DFT results

Dy2OS2 (P21/c), O on S's site, site 4e at 0.18 0.63 0.58 by r²SCAN with HSE06 band edges -> 0–0 transition energy for electron capture starting from charge state +1 3.27 eV, lattice relaxation energy for electron capture by the +1 charge state 0.68 eV, average phonon energy ⟨ħω⟩ for electron trapping at a defect of charge +1 29 meV, lower bound on the Huang–Rhys factor S for electron capture in charge state +1 23.6, classical electron capture barrier ΔE_b (initial charge +1) 2.46 eV, luminescence band maximum for radiative capture of an electron by the defect with charge +1 2.59 eV
Ba3In2P4 (C2/c), P vacancy, site 8f at 0.16 0.09 0.57 by r²SCAN+rVV10 with HSE06 band edges -> (2+/3+) defect level above the top of the valence band 0.02 eV, (2+/3+) defect level below the bottom of the conduction band 1.80 eV, (+/2+) defect level above the top of the valence band 0.05 eV, (+/2+) defect level below the bottom of the conduction band 1.77 eV, (0/+) defect level above the top of the valence band 0.94 eV, (0/+) defect level below the bottom of the conduction band 0.88 eV
hexagonal La2O3, V_O-mediated N_O diffusion, singly negative by HSE06 (remark: At the highest saddle the closed shell isn't the lowest electronic state; this method missed its lab check) -> E_mig (within the (0 0 1) plane) 2.02 eV
zinc indium telluride ZnIn2Te4 (I-4), (100) surface, outermost layer Te, subsurface Te and ZnIn2, from the bulk band edges by HSE06 -> ionization potential (IP) 6.05 eV
ZnTixGe1−xO3 (x = 0.75) (R-3), random alloy by r2SCAN -> E_mix 11.3 meV/atom, interaction parameter Ω 0.302 eV per shared site, crystallographic density D_x 5.46 g cm⁻³, volume in excess of the Vegard's law prediction 0.0 %
monoclinic KErW2O8, (110) surface, outermost layer O, subsurface 2 O, from the bulk band edges by r2SCAN (remark: 4f levels left out) -> conduction band minimum below the vacuum level 3.25 eV
B4 ZnO, substitutional F impurity at the O site paired with a substitutional F impurity at the O site by r2SCAN -> E(d = 4.56 Å) − E(nearest pair) for q = +2 (lowest found) -0.18 eV
lithium magnesium bromide Li2MgBr4 (Cmmm), (110) surface, outermost layer half a plane of Li, subsurface 2 Br by r2SCAN -> surface energy σ 0.18 J/m2
francium zirconium tungsten oxide Fr2ZrW3O12 (C2), Zr interstitial, in the growth environment that most promotes this defect by r²SCAN with HSE06 band edges -> defect formation energy at the valence band maximum (q = +4) -7.89 eV, defect formation energy at the valence band maximum (q = +3) -4.91 eV
θ-Al2O3 (C2/m), Al vacancy paired with a substitutional Mg impurity at the Al site by HSE06 (remark: Mg_Al–v_Al(+2) can rearrange into a lower defect; the host may rearrange around Mg_Al–v_Al(+2); the host may rearrange around Mg_Al–v_Al(+1); Mg_Al–v_Al can rearrange into a lower defect) -> (+/2+) defect level above the top of the valence band 0.25 eV, (+/2+) defect level below the bottom of the conduction band 6.32 eV
GaAlO3 (R32), interstitial Al, in the growth that favours it most by r²SCAN with HSE06 band edges -> formation energy (E_F = E_g/2) 2.49 eV
zinc-blende InP, V_P-mediated As_P diffusion, singly negative by RPA+ on HSE06's orbitals (remark: The program warned of gap_may_close; this method missed its lab check) -> barrier to long-range migration in 3D 2.11 eV
ordered In0.25Al0.75Sb (P-43m), H in an interstitial position by r²SCAN+rVV10 with HSE06 band edges -> (-/+) defect level above the top of the valence band 0.54 eV, (-/+) defect level below the bottom of the conduction band 0.96 eV
γ-Si3N4 (Fd-3m), (100) surface, outermost layer half a plane of Si, subsurface Si2N4, from the bulk band edges by HSE06 -> ionization potential (IP) 7.57 eV
Nb2AsS10 (P21212) by r²SCAN+rVV10 -> smallest sulfur–sulfur separation d_min 2.03 angstrom, nearest-neighbour As–S distance 2.14 angstrom, nearest-neighbour Nb–S distance 2.48 angstrom
CdZn3O4 (Pmn21), (010) surface, ending in Zn2O2 over O by r2SCAN -> calculated forbidden gap width at the crystal surface 0.39 eV